Calculated properties

formula & space group & case & functional & surface energy [J m⁻²] \\
\hline
FePt2Ni2 & R-3m & (10-11) surface, 4.6 Å film & EAM (force field) & 2.19 \\